Computed values

## Fe₃SnGe₂ in P6/mmm, No. 191
r2SCAN meta-GGA results
largest atomic moment: 2.42 μB
magnetisation: 0.00 T
size of the spin polarisation at Fermi level: 0.00 %
lead of parallel spins over the best other order: -15 meV per magnetic atom

## Hf4CoAg in F-43m
r2SCAN meta-GGA results
remark: the magnetic order is undecided
largest atomic moment: 0.08 μB
magnetisation: 0.02 T
size of the spin polarisation at Fermi level: 24 %
lead of parallel spins over the best other order: 1 meV per magnetic atom

## V₂Cr₂C₃ in Cmcm, No. 63
r2SCAN meta-GGA results
remark: the magnetic order is undecided
largest atomic moment: 1.70 μB
magnetisation: 0.00 T
size of the spin polarisation at Fermi level: 0.00 %

## LaScSb in I4/mmm, No. 139
r2SCAN meta-GGA results
largest atomic moment: 0.66 μB
magnetisation: 0.24 T
size of the spin polarisation at Fermi level: 28 %
lead of parallel spins over the best other order: 7 meV per magnetic atom